Computed values

compound & space group & functional & theoretical bandgap with any SOC correction, minus the depth of the electron polaron level [eV] \\
\hline
CsBiMo2O8 & Pccm & derived from HSE06, and from the study of self-trapping (r²SCAN, with the carrier's self-interaction removed), with any spin-orbit correction & 1.65 \\